Simulation summary

Formula  Space group  Case  Method  Remark  Result
Ba2Mg4Sn3Sb  P-4m2  neutral Ba_i, 30-atom cell, from the pure elements  BEEF-vdW  doubtful: it includes the strain energy of another functional's geometry  defect formation enthalpy ΔHf 3.15 eV
MnFe2CoNi2  P4/mmm  (110) surface, 6.9 Å film  DFT-PBEsol  doubtful  density of states within about 0.2 eV of the Fermi energy 1.064 states/eV per atom; largest on-site spin moment 3.824 μB